SiH2(NEt2)2 adsorbed on bare α-quartz SiO2(0001), closed by siloxane bridges (coverage 0.70 per nm², intact) was studied in r2SCAN+rVV10 (remark: not checked against measurements), where its ΔE_ads (negative means binding) equals -0.57 eV.

SiH2Cl2 adsorbed on Si/Ti-terminated C54-TiSi2(131) (axes a < b < c) was studied in rev-vdW-DF2 (remark: this method missed its lab check; some starts fell apart, so it may be short-lived), where its binding energy to the surface (negative if bound) equals -1.65 eV and its ΔEf (vs. HCl(g), SiH4(g), H2(g)) equals -3.24 eV.

Ru(tmm)(CO)3 adsorbed on Ru(0001) precovered with 3.1 tmm per nm² (1.59 nm² cell, tmm: trimethylenemethane) was studied in RPBE//rev-vdW-DF2 (remark: the same calculation in rev-vdW-DF2 missed its lab check on clean surfaces), where its binding energy to the surface (negative if bound) equals 0.37 eV.

ZrCl4 adsorbed on fluorinated wurtzite ZnO(10-10), with 11.9 F per nm² (coverage 0.75 per nm², intact) was studied in ωB97M-V//r2SCAN+rVV10 (remark: not checked against measurements; the surface is metastable, as it has a lower form; at best metastable, as a reacted form is lower in r2SCAN+rVV10; a bond of the surface opens), where its ΔE_ads (negative means binding) equals -2.42 eV.

CrO2Cl2 adsorbed on the hydroxylated α-Al2O3 (0001) surface (15.3 bridging OH nm⁻²) (undissociated, 0.73 molecules/nm²) was studied in r2SCAN+rVV10 (remark: not checked against measurements; the gap nearly closes, so it's sensitive to the cell and method), where its ΔE_ads (negative means binding) equals -0.54 eV.

Al(CH3)I2* on Mo(111) was studied in optB88-vdW//rev-vdW-DF2 (remark: the same calculation in rev-vdW-DF2 missed its lab check), where its binding energy to the surface (negative if bound) equals -3.93 eV and its formation energy ΔEf with respect to solid aluminum and gaseous CH4, HI and H2 equals -5.44 eV.

Within CCSD(T)-corrected RPA+rSE//r2SCAN+rVV10, MoO2Cl2 adsorbed on Si(100)-(2×1), with one H on each dimer atom (coverage 0.85 per nm², intact) (remark: not checked against measurements; at best metastable, as a reacted form is lower in r2SCAN+rVV10) is found to have a ΔE_ads (negative means binding) of -0.48 eV.

Within optB88-vdW//rev-vdW-DF2, the cyclo-CH2CH2CH2CH2CH2 adsorption structure on Cu(111) (remark: the same calculation in rev-vdW-DF2 missed its lab check) is found to have a binding energy to the surface (negative if bound) of -0.55 eV and a formation energy (reference species: CH4(g), H2(g)) of 2.93 eV.

CH3F adsorbed on fluorinated monoclinic HfO2(-111), with 18.3 F per nm² (coverage 0.76 per nm², intact) was studied in HSE06-D3//r2SCAN+rVV10 (remark: not checked against measurements; the surface is metastable, as it has a lower form; a bond of the surface opens), where its ΔE_ads (negative means binding) equals -0.63 eV.

Within RPBE//rev-vdW-DF2, SiH3N(CH3)2 adsorbed on Si-terminated ZrSi2(021) (axes c < a < b) (remark: the same calculation in rev-vdW-DF2 missed its lab check) is found to have a binding energy to the surface (negative if bound) of 0.15 eV and an E_form using CH4, NH3, SiH4 and H2 gases as references of 2.28 eV.

SiI3OCH(CH2N(CH3)2)(CH3) adsorbed on the mixed Ni/Si-terminated NiSi(111) surface was studied in RPBE//rev-vdW-DF2 (remark: the same calculation in rev-vdW-DF2 missed its lab check), where its binding energy to the surface (negative if bound) equals 0.08 eV and its formation energy (against CH4(g), NH3(g), H2O(g), SiH4(g), HI(g) and H2(g)) equals 3.51 eV.

SiHMe3 adsorbed on bare amorphous InGaZnO4 (undissociated, 0.86 molecules/nm²) was studied in ωB97M-V//r2SCAN+rVV10 (remark: not checked against measurements; one small patch, and a learned potential made the glass; at best metastable, as a reacted form is lower in r2SCAN+rVV10), where its ΔE_ads (negative means binding) equals -1.06 eV.

SiMe3Cl adsorbed on β-Si3N4(0001) with 6.0 OH and 6.0 NH per nm² (coverage 0.67 per nm², intact) was studied in rev-vdW-DF2//r2SCAN+rVV10 (remark: not checked against measurements; the surface is metastable, as it has a lower form), where its ΔE_ads (negative means binding) equals -0.40 eV.

H2O over fluorinated c-Y2O3(111) (bixbyite, 3.1 F_br per nm²) (undissociated, 0.52 molecules/nm²) was studied in HSE06-D3//r2SCAN+rVV10 (remark: not checked against measurements), where its ΔE_ads (negative means binding) equals -1.12 eV.

N2O on CH2CHCH2-precovered Ir(111) (2.9 CH2CHCH2/nm²) (surface cell area 1.03 nm²) was studied in RPBE//rev-vdW-DF2 (remark: the same calculation in rev-vdW-DF2 missed its lab check on clean surfaces), where its binding energy to the surface (negative if bound) equals 0.23 eV and its ΔΔE_ads vs. clean surface (positive = weaker binding) equals -0.03 eV.